| formula | case | functional | shortest bond from adsorbate H to surface Nb [angstrom] |
|---|---|---|---|
| H atom adsorbed on the clean Nb(110) surface | surface coverage 0.81 /nm² | vdW-DF2 | 2.06 |